compound & symmetry & system & functional & remark & result \\
\hline
diamond cubic Si & Fd-3m & Ag on Si's site, net spin 1 μB at charge 0 and 2 μB at charge -1 & DD-r²SCAN & the spin is unsure; such values missed their lab check & emission linewidth at 0 K for electron capture by the 0 charge state 0.06 eV; emission linewidth at 0 K for hole capture by the -1 charge state 0.07 eV \\
a-HfO2 with an OH site density of 6.7 sites/nm² & - & reaction EtOH → OEt* + H* (by O-H scission; EtOH = ethanol), 1.19 nm² supercell, gas pressure 10 Pa & transition-state theory on rev-vdW-DF2//r²SCAN+rVV10 & this method missed its lab check on sticking probabilities; one patch of a glass that a learned potential made; the product can fall back, so it assumes a further step that takes 1 s; with estimated vibrations & lg(r_net / s⁻¹) per site, competing pathways excluded, T = 150 °C -3.1; lg(r_net / s⁻¹) per site, competing pathways excluded, T = 250 °C -5.1; lg(r_net / s⁻¹) per site, competing pathways excluded, T = 350 °C -6.5; lg(r_net / s⁻¹) per site, competing pathways excluded, T = 450 °C -7.4 \\